Computed values

| Formula | Case | Theory | Remark | Zn 2p3/2 binding energy (referenced to the vacuum level of the adsorbate-free surface, calibrated to one measured line) [eV] |
|---|---|---|---|---|
| hydroxylated wurtzite ZnO(0001), with 5.6 bridging OH per nm² | surface Zn atom (bonded to 4 O, and to O of the adsorbate; 1.2 Å below the adsorbate-free surface's top heavy atom; one of 2 alike) beside intact adsorbed hexafluoroacetylacetone (enol), coverage 0.92 per nm² | r2SCAN ΔSCF on r2SCAN+rVV10 geometries | its lab check passed, but had no case like this; the slab has an unscreened polarization field; the slab's own field lowers the top's lines by roughly 0.2 eV against the substrate's; its calibration, in a metal, may not carry over; a bond of the surface opens | 1024.27 |